When zb-GaN:Sc with Sc on 4.17% of cation sites (cell and ions relaxed to zero stress, single Ga<sub>46</sub>Sc<sub>2</sub>N<sub>48</sub> SQS cell) is calculated with DFT (r2SCAN) (remark: not checked against measurements), the energy difference from the wurtzite phase, E − E<sub>wurtzite</sub> is 18.5 meV per formula unit.

When an O atom (bonded to 3 In and 1 Ga; 3.35 Å from the defect) at interstitial H (charge -1; as a hydroxyl; nearest metals Ga at 2.5 Å, In at 2.7 Å, In at 2.9 Å, In at 2.9 Å and Zn at 3.0 Å) in a-InGaZnO<sub>4</sub> is calculated with HSE06 on r²SCAN geometries (remark: such values missed their lab check; a learned potential made the glass; it may ionize in a larger cell; metals trap two of the electrons, and in HSE06 such forms are almost never as stable as charge +1; includes a lasting rearrangement of the glass), the electric quadrupole coupling constant C_Q of the O-17 nucleus is 2.22 MHz.

We ran DFT (r2SCAN) on an In atom (bonded to 5 O at 2.07 to 2.23 Å) in amorphous In-Ga-Zn oxide (In:Ga:Zn = 5:1:3) (defect-free, quenched sample 2) (remark: such values missed their lab check, which had only other elements; a learned potential made the glass) and found that its quadrupole coupling constant C_Q of ¹¹⁵In is 117 MHz and its EFG asymmetry parameter η is 0.73.

We ran DFT (r2SCAN) on wurtzite AlN with La on 8.33% of the cation sites ((0001) film at -3% biaxial strain, one quasi-random Al44La4N48 cell, lowest unconstrained path found for polarization reversal in 48 formula units) (remark: not checked against measurements) and found that its transition-state energy for polarization switching, relative to the initial polar state is 52.0 meV per formula unit.

When the gas-phase reaction P(OEt)3 + H2O → P(OH)(OEt)2 + EtOH is calculated with CCSD(T)//PBE0-D3(BJ) (remark: not checked against measurements), the reaction enthalpy at 298 K is 12.9 kJ mol⁻¹.

We ran RPBE//rev-vdW-DF2 on the CH<sub>3</sub>CHC adsorbate on Ni(111) (remark: the same calculation in rev-vdW-DF2 missed its lab check) and found that its formation energy relative to CH<sub>4</sub>(g) and H<sub>2</sub>(g) is 3.46 eV.

We ran hybrid DFT (HSE06) on Pt on Si's site next to interstitial C in diamond cubic Si (Fd-3m) (charge -1, spin 1/2, about Cs symmetry, nucleus: Si with 1 C at 1.87 Å, 3 Si at 2.30 to 2.51 Å and 1 Pt at 2.40 Å, 1.87 Å from the atom with the most spin, mean of 2 alike) (remark: the isotropic part lacks core polarization) and found that its ²⁹Si HFC A<sub>xx</sub> (principal value of smallest magnitude) is 26.7 MHz, its intermediate-magnitude principal value of the ²⁹Si hyperfine tensor is 28.8 MHz and its ²⁹Si A-tensor eigenvalue of greatest magnitude is 29.1 MHz.

We ran ωB97X-D3(BJ) on gaseous W(NtBu)(NMe2)2 (name: (tert-butylimido)bis(dimethylamido)tungsten) and found that its zero-point energy correction is 7.954 eV.

We ran scalar-relativistic r²SCAN on a single gas-phase pair of neutral Pd and Au atoms (lowest state identified, atoms colliding head-on, vs. initial relative kinetic energy) (remark: not checked against measurements) and found that its closest-approach distance at 1 eV is 1.961 angstrom, its closest-approach distance at 3 eV is 1.876 angstrom, its closest-approach distance at 10 eV is 1.708 angstrom, its closest-approach distance at 30 eV is 1.497 angstrom, its closest-approach distance at 100 eV is 1.231 angstrom and its closest-approach distance at 300 eV is 0.985 angstrom.

We ran DFT-PBEsol on Cl substituting for Si at the tetragonal MoSi<sub>2</sub>(110)/N-terminated TiN(111) coincidence interface (1 solute per 0.71 nm², 4:9 surface unit cell match, twist angle 0.1°, TiN strain 0.9% and 0.6%) (remark: the same calculation in r2SCAN missed its lab check; an idealized interface, with no sites tried inside the TiN; the fracture surfaces are metastable) and found that its effect of solute on work of separation, per solute atom, Rice-Wang (positive = cohesion-enhancing, negative = embrittling), MoSi<sub>2</sub>-side fracture surface carrying the solute is -3.11 eV.

When cyclo[CH<sub>2</sub>CH<sub>2</sub>CH<sub>2</sub>CHCH](ads) → cyclo[CH<sub>2</sub>CH<sub>2</sub>CHCHCH](ads) + H(ads) over Si-terminated Mo<sub>5</sub>Si<sub>3</sub> (110) is calculated with r²SCAN+rVV10//rev-vdW-DF2 (remark: the same calculation in rev-vdW-DF2 missed its lab check), the E<sub>a</sub> from the adsorbed reactant is 0.95 eV and the transition-state level on the energy profile, with the gas-phase reactant as zero is -0.75 eV.

We ran rev-vdW-DF2//r²SCAN+rVV10 on the etch step *HfCl3 + *O + HF(g) + H2O(g) → *HfCl3-F + *O-H + H2O(g) (HF splitting its H-F bond over HfCl3 and O, with H2O as the proton's relay) on monoclinic HfO<sub>2</sub>(-111) after chlorination, carrying 2.3 terminal Cl/nm² and 6.9 bridging Cl/nm² (1.31 nm² slab cell) (remark: not checked against measurements; includes the strain of a crowded layer) and found that its ΔE<sub>r</sub> from isolated reactants to desorbed products is 0.41 eV and its best-site net reaction energy including product desorption, relative to the separated reactants is -0.28 eV.

We ran transition-state theory on r²SCAN+rVV10 (no better than guessing on published processes) on the initial uptake of MoCl5 after the inhibitor butylphosphonic acid (100 Pa; a full layer wherever it stays) on uncovered Mo(110) compared with a SiOCH surrogate, methylated amorphous SiO<sub>2</sub> carrying 2.8 Si-bound CH<sub>3</sub> and 1.4 OH per nm² (partial pressure of the precursor: 10 Pa) (remark: this method missed its lab check on sticking probabilities; first steps on ideal surfaces, not a film's selectivity; one patch of a glass that a learned potential made; the limits are for a further step that takes 1 s or no time; the slab may have a lower form; this approach missed its lab check on selectivity) and found that its lower bound on log10(r<sub>uptake</sub> on Mo(110) / r<sub>uptake</sub> on SiOCH) at 250 °C is -35.9 and its upper end of the range of log10(rate on Mo(110) / rate on SiOCH) for uptake at 250 °C is 1.8.

When F_i in a-In-Ga-Zn-O (In:Ga:Zn = 2:1:3) (fluoride site at q = -1, bond lengths F–Zn 1.94 Å and F–In 2.35 Å, E<sub>F</sub> at the CBM, referenced to ½F<sub>2</sub>) is calculated with hybrid DFT (HSE06) (remark: a learned potential made the glass; not checked against measurements; one site in one model), the E<sub>f</sub> (q = -1) is -2.80 eV.

We ran DD-PBE0 on HSE06 geometries on the H<sub>i</sub>–H<sub>i</sub> pair in hexagonal La<sub>2</sub>O<sub>3</sub> (#164) (charge -1, spin 1/2, about C2 symmetry, nucleus: La with 7 O at 2.35 to 2.76 Å, 4.81 Å from the atom with the most spin, mean of 2 alike) (remark: this charge is never the stable one) and found that its spin-up minus spin-down electron count in the atom's Voronoi cell is 0.003 electrons.

When GaMe2(OiPr) adsorbed on hydroxylated α-Al2O3(0001), with 15.3 bridging OH per nm² (coverage 0.73 per nm², intact) is calculated with r²SCAN+rVV10 in VASP (remark: not checked against measurements; counts from the monomer, though the vapour can be largely dimers), the ΔE<sub>ads</sub> (negative means binding) is -1.84 eV.

We ran RPBE//r²SCAN+rVV10 on the reaction Ta(NMe2)5 → Ta(NMe2)4* + NMe2* (dissociative adsorption) on clean Ru(0001) (in-plane supercell area 1.01 nm²) (remark: not checked against measurements; other bonds change too) and found that its ΔE<sub>rxn</sub> from the separated reactants to the product is 2.24 eV.

We ran transition-state theory on optB88-vdW//r²SCAN+rVV10 on the reaction MoOF4 → MoF4* + O* at a full inhibitor layer of acetic acid (bound by AcOH → C2H3O2* + ½ H2; 7.4 per nm²) on bare W(110) (1.48 nm² cell, gas at 10 Pa) (remark: not checked against measurements; each molecule is taken to wait as the bound ion; from a constrained structure, not a true saddle; the adsorbed precursor is ionized, so this holds only at about one per cell; the inhibitors move aside, over an unknown barrier; the product can fall back, so it assumes a further step that takes 1 s; with estimated vibrations) and found that its log10(r<sub>net</sub> / s⁻¹) per site at 250 °C, competing reactions neglected is -16.0, its log10(r<sub>net</sub> / s⁻¹) per site at 400 °C, competing reactions neglected is -12.2 and its log10(r<sub>net</sub> / s⁻¹) per site at 550 °C, competing reactions neglected is -10.2.

We ran harmonic transition-state theory on rev-vdW-DF2 on the ring-to-chain isomerization of adsorbed C6 on Ir(211) (chain-C6: a chain of bare carbon atoms, ring-C6: a ring of bare carbon atoms) (remark: this method missed its lab check on barriers) and found that its 200 °C forward rate constant, log10(k/s⁻¹) is 4.7, its 300 °C forward rate constant, log10(k/s⁻¹) is 6.2, its 400 °C forward rate constant, log10(k/s⁻¹) is 7.2 and its log10 of the reverse rate constant in s⁻¹ at 300 °C is -6.1.

We ran DD-PBE0 on HSE06 geometries on the H<sub>i</sub> defect in 4H-SiC (#186) (4H polytype, charge 0, spin 1/2, about C3v symmetry, nucleus: Si with 4 C at 1.88 to 1.90 Å, 3.65 Å from the atom with the most spin, mean of 3 alike) (remark: this charge is never the stable one; the isotropic part lacks core polarization) and found that its isotropic ²⁹Si hyperfine parameter A<sub>iso</sub> is -9.35 MHz and its A<sub>dip</sub>(²⁹Si) (A∥ = A<sub>iso</sub> + 2A_dip) is -0.69 MHz.

We ran DFT (r2SCAN) on a Zn atom (with a share of the trapped electrons; neighbours O at 1.94, 1.98 and 2.00 Å; nearest metal Zn at 2.50 Å; 1.76 Å from the defect) at an O vacancy holding one H (charge -1; as H on metal; the missing O was bonded to 4 Zn; nearest metals Zn at 1.6 Å, Zn at 1.8 Å, Zn at 1.9 Å, Zn at 2.1 Å and Zn at 2.9 Å) in gallium zinc oxide (amorphous, 1 Ga per 2 Zn) (remark: a learned potential made the glass; it may ionize in a larger cell; metals trap two of the electrons, and in HSE06 such forms are almost never as stable as charge +1) and found that its n<sub>s</sub>(defect) − n<sub>s</sub>(no defect) within the same atom's sphere is 0.07.

We ran PBE0-D3(BJ)//ωB97X-D3(BJ) on dissociative electron attachment to gas-phase WH<sub>6</sub> yielding WH<sub>5</sub>⁻ + H (remark: not checked against measurements) and found that its thermochemical onset at 0 K is 1.34 eV.

When one impact of a neutral 5 eV F atom on rearranged form of amorphous SiO2 with F (incident along the normal, aimed at a point 0.1 Å from the highest Si atom, on a line that passes 0.89 Å from F 0.8 Å above the top and 0.10 Å from Si 0.4 Å below the top, slab at 0 K, at the moment of the greatest force on the projectile) is calculated with PBEsol on r²SCAN geometries (remark: not checked against measurements; one trajectory, not a mean; a learned potential made the glass), the potential energy V (zero for the slab at rest with the projectile far away) is 1.24 eV.

We ran RPBE//r²SCAN+rVV10 on the etch step *TiF + *O + HF(g) + HF(g) → *TiF-F + *O-H + HF(g) (HF splitting its H-F bond over TiF and O, with a second HF as the proton's relay) on surface-fluorinated rutile TiO<sub>2</sub>(110) with F coverages of 5.2 nm⁻² (terminal) and 5.2 nm⁻² (bridging) (1.15 nm² slab cell) (remark: not checked against measurements; sensitive to the slab's thickness; the surface is metastable, as it has a lower form) and found that its coadsorption energy of the two molecules before reaction (negative = bound) is -0.06 eV, its ΔE<sub>r</sub> from isolated reactants to desorbed products is 0.96 eV and its reaction energy before product desorption, relative to the separated reactants is 0.95 eV.